Simulation summary

- 4H-SiC (P63mc), F on C's site next to N on C's site, 4H polytype, charge +1, spin 1/2, on the hexagonal site of C and the quasi-cubic site of C, about C1 symmetry, nucleus: C with 4 Si at 1.86 to 1.90 Å, 1.86 Å from the atom with the most spin: HSE06 (remark: this charge is never the stable one) smallest-magnitude principal value of the ¹³C hyperfine tensor 27.7 MHz, principal ¹³C hyperfine coupling constant of intermediate magnitude 29.0 MHz, principal ¹³C hyperfine coupling constant of largest magnitude 41.3 MHz, core polarisation term of the ¹³C isotropic HFCC -3.18 MHz
- diamond (carbon), substitutional nitrogen impurity (N$_\text{C}$), charge 0, spin 1/2, about C3v symmetry, nucleus: C with 4 C at 1.48 to 1.54 Å, 1.48 Å from the atom with the most spin, mean of 3 alike: HSE06 smallest-magnitude principal value of the ¹³C hyperfine tensor -23.5 MHz, principal ¹³C hyperfine coupling constant of intermediate magnitude -25.8 MHz, principal ¹³C hyperfine coupling constant of largest magnitude -26.8 MHz, core polarisation term of the ¹³C isotropic HFCC 3.32 MHz